{"compound": "tetragonal Ti2RuAl", "space_group": "P4/mmm", "method": "DFT-LDA", "density of states within about 0.2 eV of the Fermi level [states/eV per atom]": 0.941, "mean Fermi velocity [10⁵ m/s]": 2.300}